Computed values

DFT-PBEsol predicts that In$_\text{Si}$ (site 2 of 2) in tetragonal NiSi$_{3}$P$_{4}$ (space group #121) (1 in every 12 substituted) has a substitution energy of 0.75 eV. PET-OMat-S (machine-learned potential) predicts that Ru$_\text{B}^{0}$ in hexagonal Ru$_{3}$ThB$_{2}$ (space group #191) (36-site supercell, all Δμ = 0 relative to the elemental phases) has a formation energy of 3.65 eV.